| formula | symmetry | case | measured | functional | remark | result |
|---|---|---|---|---|---|---|
| Al substituting for Co at the coincidence interface of Si-terminated CoSi2(111) with two sheets of graphene | - | one solute atom per 1.10 nm², matched at 3:7 surface cells, rotated by 10.9°, graphene strained by 0.1% and 0.1% | - | r2SCAN+rVV10 | not checked against measurements; an idealized interface, with no sites tried inside the graphene | energy to move a solute from a substitutional site in bulk CoSi2 to the CoSi2 fracture surface (negative if bound) -1.69 eV |
| the transition state of the gas-phase reaction Hf(CH3O)(MeCp)2(CH3) + Si(OH)(NH2)3 → Hf(OSi(NH2)3)(CH3O)(MeCp)(CH3) + MeCpH | - | singlet path; second reactant: a molecular model of a silanol on nitride; surface modeled: silicon nitride; MeCpH: 1-methylcyclopentadiene | - | ωB97X-D3(BJ) | - | breaking hafnium–carbon bond distance 2.64 angstrom; Mayer bond order of the breaking Hf–C bond 0.69; breaking hydrogen–oxygen bond distance 1.27 angstrom; Mayer bond order of the breaking H–O bond 0.33; d(Hf–O) of the forming bond 2.11 angstrom; MBO(Hf···O) for the bond being formed 0.57 |
| wet-etch reaction in which HF in water breaks the Si-Si bond of silicon modeled as a Si(SiH3)3-SiH3 cluster | - | 3 further explicit waters, etchant at 1 mol/L, associative path | - | r2SCAN-D4/SMD//B3LYP-D4 | this method missed its lab check; the change with temperature is unreliable | log10 of the Eyring rate constant per bond (s⁻¹) at 80 °C and 1 M etchant -10.2 |
| (101) surface of α-cristobalite SiO2 with a single-silanol density of 4.9 nm⁻² | - | etch step (*O)Si(OH)3 + H2O(g) → *OH + Si(OH)4(g) (H2O breaking the last Si-O back bond, with a neighbouring group of the surface as the proton's relay; once the site has reacted with 2 H2O), 1.63 nm² cell | - | r2SCAN+rVV10 | - | Si-O distance at the transition state (a bond that the reaction forms) 1.73 Å; O-H distance at the transition state (a bond that the reaction forms, shorter of two) 1.02 Å; O-H distance at the transition state (a bond that the reaction forms, longer of two) 1.27 Å; O-H distance at the transition state (a bond that the reaction breaks, shorter of two) 1.17 Å; O-H distance at the transition state (a bond that the reaction breaks, longer of two) 1.59 Å; silicon–oxygen separation in the transition state for the bond that breaks 1.83 angstrom |
| D019 Mg3Sn | - | r2SCAN structure | - | r2SCAN with spin–orbit coupling + Boltzmann transport with a constant relaxation time | the same calculation in r2SCAN missed its lab check on Hall coefficients for a constant mean free path; a component's sign depends on the scattering that is assumed | weak-field ordinary Hall coefficient at 295 K with the magnetic field along the a axis -1.06 ×10⁻¹⁰ m³/C; normal Hall coefficient at 295 K in a weak magnetic field parallel to c (negative for n-type conduction) 1.21 ×10⁻¹⁰ m³/C; orientationally averaged weak-field ordinary Hall coefficient at 295 K -0.300 ×10⁻¹⁰ m³/C |
| heavily cadmium-doped GaAs (F-43m, 1.4×10²¹ dopant atoms/cm³ on 6.25% of the gallium sites) | - | periodic array of neutral dopants, at the undoped r2SCAN lattice, no spin-orbit coupling | - | LAK on r2SCAN geometries | not checked against measurements | relative band velocity at E_F (doped/undoped, with the dopant-array band-folding correction) 0.95; Bloch spectral weight of the unfolded band at the Fermi level E_F 75 %; Cd contribution to the band at the Fermi level 6.4 %; replaced-atom character of the undoped band at the Fermi surface 1.8 % |
| OZn | - | As_Zn, charge +2, spin 1/2, about C3v symmetry, nucleus: Zn with 4 O at 1.96 to 2.03 Å, 5.13 Å from the atom with the most spin | - | r2SCAN on HSE06 geometries | this charge is never the stable one | ⁶⁷Zn quadrupolar coupling constant C_Q 10.3 MHz; Voronoi atomic spin population ρ 0.003 electrons |
| Mg2Ir5ZnB2 | P4/mbm | r2SCAN structure | - | DFT-HSE06 | - | Fermi velocity averaged over the Fermi surface 8.52 ×10⁵ m/s |
| AgPt5Si | No. 123 | (001) top surface, current along [100], single crystal with fully diffuse surfaces | - | r2SCAN + a Boltzmann size-effect model | not checked against measurements; its bulk resistivity comes from a calculation that missed its lab check | ρ_film (5 nm, 295 K) 19.3 μΩ·cm; ρ_film (10 nm, 295 K) 16.0 μΩ·cm; ρ_film (20 nm, 295 K) 14.1 μΩ·cm |
| bond scission of adsorbed SiH2 that gives SiH* and H* on ruthenium (0001) | - | - | - | rev-vdW-DF2 | not checked against measurements | Δ_rE for separately adsorbed species -0.13 eV |
| H-passivated Ge(001)-(2×1) | - | neutral Ga atom on Ge's site, 1.28 nm² cell | - | RPBE//r2SCAN+rVV10 | r2SCAN+rVV10 missed its lab check | energy of the atom in the outermost layer relative to the ninth layer 0.13 eV; energy change on moving the atom from the ninth to the second layer 0.12 eV; segregation energy from the ninth to the third atomic layer (between the dimer rows), negative if favourable -0.12 eV; segregation energy to the 3rd atomic layer from the 9th, under a dimer row (negative = energetically favored) 0.26 eV; ΔE(9→4) between dimer rows, negative when favorable -0.04 eV; segregation energy from the ninth to the fourth atomic layer (under a dimer row), negative if favourable 0.16 eV |
| gas-phase ligand-exchange reaction Ir(CH2CHCH2)(CO)3 + SiH2Cl2 → IrCl(CO)3 + SiH2ClCH2CHCH2 | - | - | - | transition-state theory with Eckart tunneling on PW6B95-D3(BJ)//ωB97X-D3(BJ) | not checked against measurements; part of the path wasn't followed, so the barrier may be higher | log10 rate constant (cm3 molecule-1 s-1, 100 °C, high-P limit) -29.5; log10 rate constant (cm3 molecule-1 s-1, 200 °C, high-P limit) -26.5; log10 rate constant (cm3 molecule-1 s-1, 300 °C, high-P limit) -24.5; log10 rate constant (cm3 molecule-1 s-1, 400 °C, high-P limit) -23.1 |
| pseudomorphic Pd overlayer on Fe(100) | - | - | - | r2SCAN+rVV10 | - | pseudomorphic strain of the layer relative to its own face-centred cubic (100) plane (positive when stretched) 3.8 % |
| zinc blende AlN co-doped with 16.7% Zn and 16.7% Si on the cation sites | - | stress-free, one quasi-random Al32Zn8Si8N48 cell | - | DFT-PBEsol | not checked against measurements | relative energy (wurtzite phase = 0) -3.0 meV per formula unit |
| perovskite superlattice with SrTiO3 and BaTiO3 layered parallel to the (001) plane | - | 3 and 1 cation planes in turn, stress-free, space group Pc, pseudocubic axes a ≤ b | - | DFT-PBEsol | the same calculation in PBEsol on the r2SCAN+rVV10 structure missed its lab check | high-frequency dielectric constant along a 6.13; ε_∞ along b 6.13; optical dielectric constant along the c axis 6.17 |
| AsIn | No. 186 | slip by 1/3[-12-10] on (10-10), between atomic planes 2.49 Å apart | - | HSE06 on r2SCAN geometries | not checked against measurements; the cell has little or no gap | unstable SFE with out-of-plane relaxation only 899 mJ/m² |
| gaseous Ru(OMe)⁺ | - | quintet, cation of: methoxoruthenium | - | B2GP-PLYP-D3(BJ)//ωB97X-D3(BJ) | the singlet is spin-contaminated, so the true gap may differ much | electronic energy difference (singlet minus quintet) 0.76 eV |
| Gd-substituted wurtzite Al0.67Sc0.33N (4.17% cation-site substitution) | - | stress-free, one quasi-random Al30Sc16Gd2N48 cell | - | DFT-r2SCAN | the same calculation in r2SCAN+rVV10 missed its lab check | squared thickness-mode coupling factor k_t² 20.0 % |
| Pd2Si | P-62m | (10-11) surface, outer planes as cut: Pd/Si/PdSi/Si at depths of 0.0/0.2/0.7/1.2 Å | Pd2Si (P-62m): work function 5.1 eV | optB88-vdW//rev-vdW-DF2 | not checked against measurements | vacuum work function 4.85 eV |
| Mo | No. 229 | Cl_i, under 1 bar each of HCl and H2, if no compound forms | - | PBEsol on rescaled r2SCAN geometries | not checked against measurements | common logarithm of the equilibrium Cl-to-host atom ratio in solid solution at 100 °C -95.8; common logarithm of the equilibrium Cl-to-host atom ratio in solid solution at 400 °C -55.2; common logarithm of the equilibrium Cl-to-host atom ratio in solid solution at 800 °C -36.3 |
| the gas-phase dissociation GaCl(OH) → GaCl + OH | - | - | - | CCSD(T)//ωB97X-D3(BJ) | not checked against measurements | bond dissociation energy (BDE) at 0 K 2.06 eV |
| LaAg2 | Imma | r2SCAN structure, axes a < b < c | - | DFT-r2SCAN | - | Fermi velocity averaged over the Fermi surface 4.59 ×10⁵ m/s |
| 4H-CSi | No. 186 | B_C-H_i, 4H polytype, charge -1, spin 1/2, on the quasi-cubic site of C, about Cs symmetry, nucleus: Si with 1 H at 1.68 Å, 3 C at 1.87 to 1.90 Å and 1 B at 1.98 Å, 1.68 Å from the atom with the most spin | - | DD-PBE0 on HSE06 geometries | this charge is never the stable one; the isotropic part lacks core polarization | ²⁹Si a_iso -39.3 MHz; b(²⁹Si) (A∥ = a + 2b) -4.39 MHz |
| H-covered Si(001)-2×1, strained by +1.5% in its plane | - | neutral As atom on Si's site, 2.44 nm² cell | - | rev-vdW-DF2//r2SCAN+rVV10 | r2SCAN+rVV10 missed its lab check | E_seg, 9th → 6th layer (negative if favorable) 0.00 eV; segregation energy from the ninth atomic layer to the top atomic layer, with that site's H gone to the gas as ½ H2 (negative if favourable) -0.86 eV |